Relaxed structures from a DFT study of these cases:
- Mg in place of one Si atom in the top plane of the Si-terminated C49-TiSi2(021) surface; axes a < c < b
- Mg in place of one Si atom 0.3 Å below the Si-terminated C49-TiSi2(021) surface; axes a < c < b
- Mg in place of one Si atom 5.1 Å below the Si-terminated C49-TiSi2(021) surface; axes a < c < b
- Mg in place of one Si atom 5.4 Å below the Si-terminated C49-TiSi2(021) surface; axes a < c < b

They can include metastable forms, forms that only their symmetry keeps from distorting, and reference structures, such as a clean host or a free molecule. Many lattices were held, and may come from another functional. Learned potentials proposed many of the starting structures, and made any amorphous part.

A slab (1 Mg, 47 Si and 24 Ti atoms), relaxed in rev-vdW-DF2 with the first 24 atoms held:
72
Lattice="9.3262 0 0 -3.2944 8.7249 0 0 0 25.3" pbc="T T F"
Si 5.663 0.383 5.5
Si 7.674 3.291 5.5
Si 0.358 6.2 5.5
Si 3.088 2.163 5.871
Si 5.099 5.072 5.871
Si -2.217 7.98 5.871
Ti 8.273 0.728 6.526
Ti 0.958 3.636 6.526
Ti 2.968 6.545 6.526
Ti 5.544 2.615 6.798
Ti -1.771 5.523 6.798
Ti 0.239 8.431 6.798
Si 1.403 1.179 7.454
Si 3.414 4.087 7.454
Si 5.425 6.996 7.454
Si 6.144 0.051 7.824
Si 8.154 2.959 7.824
Si 0.839 5.868 7.824
Si 4.296 1.328 8.66
Si 6.307 4.237 8.66
Si -1.009 7.145 8.66
Si 9.037 0.2 9.031
Si 1.721 3.109 9.031
Si 3.732 6.017 9.031
Ti 6.913 1.668 9.702
Ti -0.402 4.576 9.702
Ti 1.61 7.484 9.699
Ti 2.172 0.647 10.006
Ti 4.187 3.554 10.005
Ti 6.197 6.461 10.005
Si 0.046 2.118 10.631
Si 2.061 5.024 10.637
Si 4.07 7.931 10.637
Si 4.778 0.998 10.984
Si 6.786 3.905 10.986
Si -0.529 6.811 10.984
Si 2.95 2.264 11.864
Si 4.954 5.172 11.855
Si -2.36 8.074 11.864
Si 7.667 1.146 12.23
Si 0.353 4.056 12.23
Si 2.368 6.96 12.237
Ti 5.546 2.612 12.849
Ti -1.769 5.522 12.849
Ti 0.249 8.425 12.828
Ti 0.805 1.593 13.132
Ti 2.831 4.507 13.149
Ti 4.826 7.393 13.149
Si 6 0.151 13.814
Si 7.999 3.067 13.825
Si 0.695 5.967 13.814
Si 3.475 1.856 14.189
Si 5.467 4.817 14.188
Si -1.792 7.726 14.189
Si 8.947 0.281 14.986
Si 1.614 3.164 14.986
Si 3.68 6.053 15.163
Si 6.29 2.107 15.483
Si -1.033 5.005 15.483
Si 0.998 7.907 15.486
Ti 4.137 3.516 15.928
Ti 6.215 6.521 15.928
Ti 2.124 0.681 16.024
Ti 1.448 5.414 16.246
Ti 3.489 8.367 16.246
Ti -0.524 2.512 16.299
Si 4.693 1.053 17.014
Si 6.641 4.005 17.028
Si -0.611 6.871 17.014
Si 9.12 0.049 17.312
Si 1.892 3.084 17.312
Mg 4.056 5.793 17.888

A slab (1 Mg, 47 Si and 24 Ti atoms), relaxed in rev-vdW-DF2 with the first 24 atoms held:
72
Lattice="9.3262 0 0 -3.2944 8.7249 0 0 0 25.3" pbc="T T F"
Si 5.663 0.383 5.5
Si 7.674 3.291 5.5
Si 0.358 6.2 5.5
Si 3.088 2.163 5.871
Si 5.099 5.072 5.871
Si -2.217 7.98 5.871
Ti 8.273 0.728 6.526
Ti 0.958 3.636 6.526
Ti 2.968 6.545 6.526
Ti 5.544 2.615 6.798
Ti -1.771 5.523 6.798
Ti 0.239 8.431 6.798
Si 1.403 1.179 7.454
Si 3.414 4.087 7.454
Si 5.425 6.996 7.454
Si 6.144 0.051 7.824
Si 8.154 2.959 7.824
Si 0.839 5.868 7.824
Si 4.296 1.328 8.66
Si 6.307 4.237 8.66
Si -1.009 7.145 8.66
Si 9.037 0.2 9.031
Si 1.721 3.109 9.031
Si 3.732 6.017 9.031
Ti 6.914 1.667 9.704
Ti -0.401 4.576 9.704
Ti 1.61 7.483 9.702
Ti 2.174 0.646 10.01
Ti 4.187 3.555 10.002
Ti 6.196 6.46 10.002
Si 0.047 2.117 10.63
Si 2.061 5.026 10.634
Si 4.069 7.93 10.634
Si 4.777 0.999 10.988
Si 6.784 3.906 10.988
Si -0.531 6.812 10.988
Si 4.949 5.175 11.848
Si 2.95 2.27 11.861
Si -2.366 8.072 11.861
Si 7.671 1.144 12.222
Si 0.355 4.053 12.222
Si 2.366 6.961 12.233
Ti 0.24 8.431 12.838
Ti 5.543 2.616 12.851
Ti -1.773 5.523 12.851
Ti 0.81 1.589 13.137
Ti 2.838 4.51 13.152
Ti 4.825 7.385 13.152
Si 6.006 0.152 13.807
Si 8.004 3.063 13.807
Si 0.696 5.961 13.807
Si 3.471 1.883 14.19
Si 5.44 4.836 14.182
Si -1.819 7.721 14.19
Si 8.94 0.271 14.98
Si 1.621 3.174 14.98
Si 3.678 6.054 15.213
Si 0.99 7.912 15.424
Si 6.302 2.117 15.475
Si -1.038 4.99 15.475
Ti 2.116 0.686 16.01
Ti 4.152 3.559 15.972
Ti 6.18 6.492 15.972
Ti 1.436 5.417 16.22
Ti 3.482 8.377 16.22
Ti -0.517 2.507 16.27
Si 4.637 1.141 16.952
Si 6.672 3.984 17.02
Si -0.713 6.892 16.952
Si 9.105 0.063 17.302
Si 1.874 3.093 17.302
Mg 1.54 7.532 18.29

A slab (1 Mg, 47 Si and 24 Ti atoms), relaxed in rev-vdW-DF2 with the first 24 atoms held:
72
Lattice="9.3262 0 0 -3.2944 8.7249 0 0 0 25.3" pbc="T T F"
Si 5.663 0.383 5.5
Si 7.674 3.291 5.5
Si 0.358 6.2 5.5
Si 3.088 2.163 5.871
Si 5.099 5.072 5.871
Si -2.217 7.98 5.871
Ti 8.273 0.728 6.526
Ti 0.958 3.636 6.526
Ti 2.968 6.545 6.526
Ti 5.544 2.615 6.798
Ti -1.771 5.523 6.798
Ti 0.239 8.431 6.798
Si 1.403 1.179 7.454
Si 3.414 4.087 7.454
Si 5.425 6.996 7.454
Si 6.144 0.051 7.824
Si 8.154 2.959 7.824
Si 0.839 5.868 7.824
Si 4.296 1.328 8.66
Si 6.307 4.237 8.66
Si -1.009 7.145 8.66
Si 9.037 0.2 9.031
Si 1.721 3.109 9.031
Si 3.732 6.017 9.031
Ti 6.912 1.67 9.698
Ti -0.406 4.579 9.7
Ti 1.606 7.485 9.698
Ti 2.175 0.648 10.004
Ti 4.183 3.553 10.004
Ti 6.192 6.465 10.003
Si 0.049 2.121 10.636
Si 2.054 5.022 10.636
Si 4.061 7.938 10.631
Si 4.783 0.992 10.987
Si 6.789 3.902 10.987
Si -0.525 6.812 10.987
Si 2.967 2.247 11.876
Si 4.962 5.168 11.855
Si -2.355 8.075 11.855
Si 7.669 1.157 12.225
Si 0.354 4.053 12.239
Si 2.353 6.959 12.225
Ti 5.549 2.614 12.849
Ti -1.756 5.512 12.845
Ti 0.242 8.427 12.849
Ti 0.818 1.592 13.127
Ti 2.821 4.489 13.127
Ti 4.816 7.416 13.117
Si 5.98 0.165 13.818
Si 7.994 3.066 13.853
Si 0.682 5.979 13.852
Si 3.488 1.887 14.232
Si 5.509 4.821 14.175
Si -1.838 7.685 14.175
Si 8.92 0.276 14.959
Si 1.618 3.18 15.009
Si 3.619 6.099 14.959
Si 6.27 2.075 15.497
Si -1.04 5.018 15.546
Si 1.001 7.943 15.496
Ti 2.029 0.629 15.935
Ti 4.149 3.696 15.935
Ti 6.137 6.503 15.977
Ti 3.536 8.302 16.218
Ti -0.525 2.518 16.288
Ti 1.48 5.418 16.288
Si 6.625 3.895 17.058
Si -0.575 6.969 17.059
Si 9.144 0.098 17.282
Si 1.953 2.948 17.331
Si 3.865 5.952 17.283
Mg 4.433 1.232 17.458

A slab (1 Mg, 47 Si and 24 Ti atoms), relaxed in rev-vdW-DF2 with the first 24 atoms held:
72
Lattice="9.3262 0 0 -3.2944 8.7249 0 0 0 25.3" pbc="T T F"
Si 5.663 0.383 5.5
Si 7.674 3.291 5.5
Si 0.358 6.2 5.5
Si 3.088 2.163 5.871
Si 5.099 5.072 5.871
Si -2.217 7.98 5.871
Ti 8.273 0.728 6.526
Ti 0.958 3.636 6.526
Ti 2.968 6.545 6.526
Ti 5.544 2.615 6.798
Ti -1.771 5.523 6.798
Ti 0.239 8.431 6.798
Si 1.403 1.179 7.454
Si 3.414 4.087 7.454
Si 5.425 6.996 7.454
Si 6.144 0.051 7.824
Si 8.154 2.959 7.824
Si 0.839 5.868 7.824
Si 4.296 1.328 8.66
Si 6.307 4.237 8.66
Si -1.009 7.145 8.66
Si 9.037 0.2 9.031
Si 1.721 3.109 9.031
Si 3.732 6.017 9.031
Ti 6.901 1.677 9.61
Ti -0.413 4.597 9.696
Ti 1.586 7.487 9.696
Ti 2.182 0.65 10.001
Ti 4.18 3.558 9.994
Ti 6.195 6.454 10.001
Si 0.084 2.142 10.604
Si 2.046 5.033 10.636
Si 4.057 7.89 10.604
Si 4.845 1.011 11.019
Si 6.798 3.836 11.019
Si -0.566 6.839 10.994
Si 2.981 2.265 11.868
Si 4.966 5.136 11.868
Si -2.427 8.125 11.874
Mg 7.646 1.161 12.23
Si 0.315 4.066 12.231
Si 2.339 6.994 12.231
Ti 5.464 2.67 12.923
Ti -1.796 5.552 12.856
Ti 0.203 8.444 12.856
Ti 0.879 1.649 13.168
Ti 2.793 4.517 13.15
Ti 4.8 7.32 13.168
Si 0.657 5.993 13.829
Si 5.927 0.151 13.877
Si 7.985 3.127 13.877
Si 3.43 1.913 14.234
Si 5.454 4.841 14.234
Si -1.869 7.739 14.218
Si 8.858 0.323 14.943
Si 1.591 3.219 15.033
Si 3.582 6.1 15.033
Si 6.244 2.131 15.523
Si -1.079 5.05 15.502
Si 0.926 7.95 15.502
Ti 2.064 0.707 16.021
Ti 4.102 3.612 16.033
Ti 6.1 6.544 16.021
Ti -0.569 2.559 16.332
Ti 1.424 5.463 16.307
Ti 3.437 8.354 16.332
Si 4.631 1.085 17.068
Si 6.653 4.009 17.068
Si -0.675 6.915 17.067
Si 9.104 0.154 17.284
Si 1.806 3.062 17.349
Si 3.806 5.954 17.349

A slab (1 Mg, 47 Si and 24 Ti atoms), relaxed in rev-vdW-DF2 with the first 24 atoms held:
72
Lattice="9.3262 0 0 -3.2944 8.7249 0 0 0 25.3" pbc="T T F"
Si 5.663 0.383 5.5
Si 7.674 3.291 5.5
Si 0.358 6.2 5.5
Si 3.088 2.163 5.871
Si 5.099 5.072 5.871
Si -2.217 7.98 5.871
Ti 8.273 0.728 6.526
Ti 0.958 3.636 6.526
Ti 2.968 6.545 6.526
Ti 5.544 2.615 6.798
Ti -1.771 5.523 6.798
Ti 0.239 8.431 6.798
Si 1.403 1.179 7.454
Si 3.414 4.087 7.454
Si 5.425 6.996 7.454
Si 6.144 0.051 7.824
Si 8.154 2.959 7.824
Si 0.839 5.868 7.824
Si 4.296 1.328 8.66
Si 6.307 4.237 8.66
Si -1.009 7.145 8.66
Si 9.037 0.2 9.031
Si 1.721 3.109 9.031
Si 3.732 6.017 9.031
Ti 6.914 1.668 9.719
Ti -0.41 4.59 9.709
Ti 1.593 7.487 9.709
Ti 2.242 0.685 9.931
Ti 6.183 6.386 9.931
Ti 4.174 3.562 10.028
Si 2.04 5.037 10.645
Si 0.058 2.125 10.665
Si 4.064 7.92 10.665
Si 4.768 1.008 11.004
Si 6.773 3.909 11.004
Si -0.644 6.892 10.991
Mg -2.665 8.29 11.718
Si 2.915 2.239 11.898
Si 4.967 5.206 11.898
Si 0.319 4.104 12.245
Si 2.305 6.977 12.246
Si 7.647 1.16 12.276
Ti 5.509 2.639 12.875
Ti -1.813 5.544 12.875
Ti 0.205 8.463 12.875
Ti 2.797 4.513 13.155
Ti 0.778 1.715 13.261
Ti 4.702 7.391 13.261
Si 5.938 0.177 13.849
Si 7.963 3.107 13.849
Si 0.637 6.007 13.848
Si -1.94 7.789 14.158
Si 3.442 1.922 14.256
Si 5.45 4.826 14.256
Si 8.887 0.304 15.045
Si 1.6 3.24 15.059
Si 3.565 6.083 15.059
Si 6.237 2.136 15.512
Si -1.089 5.065 15.507
Si 0.909 7.955 15.507
Ti 2.063 0.71 16.052
Ti 4.092 3.618 16.064
Ti 6.096 6.545 16.052
Ti -0.581 2.559 16.312
Ti 1.416 5.469 16.347
Ti 3.432 8.364 16.312
Si 4.638 1.089 17.062
Si 6.652 4.001 17.063
Si -0.675 6.914 17.068
Si 9.088 0.165 17.372
Si 1.786 3.062 17.371
Si 3.798 5.973 17.371
